crystal	symmetry	system	theory	remark	result	lab value
TiO2	I4/mmm	Cl(O) (2-fold site), with 12.5% chlorine	DFT (PBE)	-	calculated largest Eg near the Fermi energy 1.331 eV; calculated E_LUMO − E_HOMO 0.000 eV	TiO2 (TiO2(B)): band gap = 3.0 eV (n-type)
LiBeP	P4/nmm	(100) surface, 5.4 Å film	HSE06@PBE	-	calculated E_gap 1.48 eV	-
GeBiSbTe4	R3m	free-standing 2D crystal, 2 monolayers	rev-vdW-DF2	doubtful	electron affinity 4.44 eV	-
HfP(001)	Fm-3m	13.1 Å thick film	DFT-LDA	doubtful: it includes the strain energy of another functional's geometry	E_surf 1.15 J m⁻²	-
rutile SnO2(100)	P42/mnm	7.2 Å thick film	RPBE	-	E_surf 0.85 J m⁻²	-
Sb2Se3	Pnma	neutral Se-on-Sb antisite (5-fold site), 40-atom cell, Se-rich	PBE+D3	doubtful: it includes the strain energy of another functional's geometry	E_form 0.97 eV	-
Ge2Sb2Se5	Cm	(010) surface, 11.2 Å film	DFT (PBEsol)	doubtful: it includes the strain energy of another functional's geometry	E_surf 0.19 J m⁻²	-
KLiTa2O6	R3	neutral O vacancy (4-fold site), 30-atom cell	DFT (PBEsol)	doubtful: the moment doesn't fit the electron count, so bands are partly filled on this k-mesh	total spin magnetic moment of the cell 0.959 μ_B; largest single-site spin moment (m_max) 0.053 μ_B	-